Computed values

monoclinic CsKBe$_2$Cl$_6$ [C2/c] / r2SCAN+rVV10 / CBM effective mass 0.52 mₑ
orthorhombic Hf$_3$Cr$_2$Ga$_6$ [Pmmn] / DFT-r2SCAN / computed energy gap including spin-orbit interaction 0.00 eV
tetragonal Ta$_2$WGa$_2$ [P4/mbm] / DFT-r2SCAN / real relative permittivity (n² − k²) at 633 nm 4.0 / imaginary part of the dielectric constant at a wavelength of 633 nm 19
tetragonal Pd$_2$PoO$_4$ [I4$_1$/a] / DFT-r2SCAN / E above hull 20 meV per atom / cohesive energy E$_c$ 3.89 eV atom⁻¹ / volumetric mass density 9.44 g cm⁻³ / ΔH$_f$ (incl. SOC) -0.696 eV atom⁻¹